monoclinic MnFe3Ni4 (space group No. 10), (001) in-plane biaxial strain of -1.5% / PBEsol / maximum first-shell bond length around manganese 2.485 Å / ε_zz (z normal to the (001) plane) 0.603 %